Computed values

Compound  Symmetry  System  Functional  Result
KSnP  No. 160  -  HSE06+D3  net moment 0.00 μB per atom
Ti2SnO6  No. 70  missing O atom (VO)  the study of a defect (r²SCAN, against HSE06's band edges)  mid-gap formation energy of an O vacancy at the oxygen-poor limit -0.14 eV